Calculated properties

According to RPBE//r²SCAN+rVV10, the removal of one surface atom as GeH(g) on initially bare Si0.5Ge0.5(100), with buckled dimers (p(2×2)), after adsorbing 1.6 HCl per nm² (1.23 nm² cell) (remark: not checked against measurements; an upper bound; one random arrangement of the alloy) has an energy cost of removal at the easiest site found, with any ligands abstracted from the surface of 5.10 eV.

According to rev-vdW-DF2//r²SCAN+rVV10, the removal of one surface atom as SiCl4(g) on Si(110), with one H on each top Si atom, after adsorbing 3.2 HCl per nm² (1.25 nm² cell) (remark: not checked against measurements; a rebuilt layer, which a real surface needn't reach; an upper bound) has an energy cost of removal at the easiest site found, with any ligands abstracted from the surface of 2.60 eV.

At the RPBE//r²SCAN+rVV10 level, the removal of one surface atom as Cu(g) on N-adsorbed Cu(110) (θ = 16.7 N/nm², initially adsorbate-free surface) (lateral cell area of 0.72 nm²) (remark: not checked against measurements; a rebuilt layer, which a real surface needn't reach; an upper bound; the slab may be too thin) shows an energy cost of removal at the easiest site found, with any ligands abstracted from the surface of 3.49 eV.

At the rev-vdW-DF2//r²SCAN+rVV10 level, the removal of one surface atom as AlF3(g) on hydroxylated α-Al₂O₃(0001) at 15.3 bridging OH per 100 Å² after adsorbing 5.8 HF per 100 Å² (lateral cell area of 1.37 nm²) (remark: not checked against measurements; a rebuilt layer, which a real surface needn't reach; an upper bound) shows an energy cost of removal at the easiest site found, with any ligands abstracted from the surface of 4.13 eV.

According to r²SCAN+rVV10, the removal of one surface atom as AlF3(g) on slab of AlN(0001) passivated with NH₂ on ¾ of its uppermost Al atoms and NH₃ on the remaining ¼, after one-for-one replacement of NH₂ by F to a coverage of 9.0 F/nm² (lateral cell area of 1.00 nm²) (remark: not checked against measurements; an upper bound; the polar slab has an unscreened field) has an energy cost of removal at the easiest site found, with any ligands abstracted from the surface of 7.89 eV.

At the r²SCAN+rVV10 level, the removal of one surface atom as GeH4(g) on Ge(100)-p(2×2) + 12.5 H/nm², adsorbed on the bare buckled-dimer surface (lateral cell area of 1.28 nm²) (remark: not checked against measurements; a rebuilt layer, which a real surface needn't reach; an upper bound) shows an energy cost of removal at the easiest site found, with any ligands abstracted from the surface of 1.20 eV.

At the HSE06//r²SCAN+rVV10 level, the removal of one surface atom as H2O(g) on previously adsorbate-free (100) face of MgO loaded with 5.7 HCl per square nanometer (lateral cell area of 1.41 nm²) (remark: not checked against measurements; a rebuilt layer, which a real surface needn't reach; an upper bound) shows an energy cost of removal at the easiest site found, with any ligands abstracted from the surface of 2.05 eV.

At the rev-vdW-DF2//r²SCAN+rVV10 level, the removal of one surface atom as AlO(g) on O-adsorbed Al(111) (θ = 10.9 O/nm², initially adsorbate-free surface) (lateral cell area of 0.83 nm²) (remark: not checked against measurements; an upper bound) shows an energy cost of removal at the easiest site found, with any ligands abstracted from the surface of 6.19 eV.

According to HSE06//r²SCAN+rVV10, the removal of one surface atom as HfF4(g) on hydroxylated monoclinic HfO₂(001) with 7.6 μ-OH per nm², after adsorbing 7.6 HF/nm² (lateral cell area of 1.05 nm²) (remark: not checked against measurements; a rebuilt layer, which a real surface needn't reach; an upper bound) has an energy cost of removal at the easiest site found, with any ligands abstracted from the surface of 4.27 eV.

According to RPBE//r²SCAN+rVV10, the removal of one surface atom as NF3(g) on initially bare TiN(100), after adsorbing 16.8 F per nm² (0.71 nm² cell) (remark: not checked against measurements; a rebuilt layer, which a real surface needn't reach; an upper bound; the slab may be too thin) has an energy cost of removal at the easiest site found, with any ligands abstracted from the surface of 12.97 eV.

At the rev-vdW-DF2//r²SCAN+rVV10 level, the removal of one surface atom as MoCl4(g) on Cl-adsorbed Mo(110) (θ = 14.3 Cl/nm², initially adsorbate-free surface) (lateral cell area of 0.84 nm²) (remark: not checked against measurements; a rebuilt layer, which a real surface needn't reach; an upper bound) shows an energy cost of removal at the easiest site found, with any ligands abstracted from the surface of -0.14 eV.

At the HSE06//r²SCAN+rVV10 level, the removal of one surface atom as SiF4(g) on rearranged form of amorphous SiO2 with F, after adsorbing 4.1 HF per nm² (1.45 nm² cell) (remark: not checked against measurements; a rebuilt layer, which a real surface needn't reach; an upper bound; one patch of a glass that a learned potential made) shows an energy cost of removal at the easiest site found, with any ligands abstracted from the surface of 0.60 eV.